First-principles data

formula	symmetry	system	method	remark	result
α-aluminium oxide	R-3c, #167	Fe_i, charge 0, spin 1, about S6 symmetry	PBEsol on HSE06 geometries	-	sum of Al atomic spin populations -0.05 electrons; sum of Fe atomic spin populations 1.88 electrons; sum of O atomic spin populations 0.17 electrons
aluminium nitride (AlN)	-	C_N–H_i complex, charge -1, spin 1/2, about Cs symmetry	HSE06	this charge is never the stable one	sum of Al atomic spin populations 0.18 electrons; sum of C atomic spin populations 0.24 electrons; sum of H atomic spin populations 0.39 electrons; sum of N atomic spin populations 0.18 electrons